Simulation summary

Zr4GaC2P (P-6m2, hexagonal); BEEF-vdW; average DOS within approximately ±0.4 eV of the Fermi level: 0.428 states/eV per atom
SrPd4Si2 (P42/mnm, tetragonal), neutral Pd-site vacancy (V_Pd), calculated in a cell of 28 atoms; HSE; average DOS within approximately ±0.4 eV of the Fermi level: 0.374 states/eV per atom
Y5Ge4 (C2/m, monoclinic); GGA-PBEsol; average DOS within approximately ±0.4 eV of the Fermi level: 0.602 states/eV per atom
HfMoCN (P31m, trigonal); GGA-PBEsol; average DOS within approximately ±0.4 eV of the Fermi level: 0.438 states/eV per atom